Calculated properties

formula & system & theory & remark & result \\
\hline
slab model of the orthorhombic Pca21 HfO2 (011) surface (free-standing, 12 cation layers) & polarization along c, 1 F⁻ adsorbed on the positive surface and 1 O replaced by F on the negative surface per 37 Å² cell & r2SCAN+rVV10 & not checked against measurements & effective coordination number in cation layer 7 (counted from the polarization's positive face) 6.8; effective coordination number in cation layer 8 (counted from the polarization's positive face) 6.8; effective coordination number in cation layer 9 (counted from the polarization's positive face) 6.8; effective coordination number in cation layer 10 (counted from the polarization's positive face) 6.7; effective coordination number in cation layer 11 (counted from the polarization's positive face) 6.8; effective coordination number in cation layer 12 (counted from the polarization's positive face) 5.3 \\
unsupported (110) nanosheet comprising 8 cationic layers of m-Hf0.5Zr0.5O2 (P21/c) & alternate-plane Hf/Zr ordering, 1×2 lateral supercell, bare surfaces & r2SCAN+rVV10 & not checked against measurements & effective coordination number in cation layer 7 (counted from the face with the higher vacuum level) 6.5; effective coordination number in cation layer 8 (counted from the face with the higher vacuum level) 5.3 \\